DFT results

When the recoil ejection of Cl from the surface of a-HfO2 with 6.7 OH per nm², modified by swapping OH for Cl at 1.7 per nm² (Cl sitting 2.32 Å below the top atom, 2-fold coordinated to substrate Hf, one run after a 6.859 eV kick straight out along the normal, lateral cell area 1.19 nm², 0 K) is calculated with r2SCAN molecular dynamics (remark: a learned potential made the glass), the gain in potential energy (at 71.74 fs) is 3.84 eV.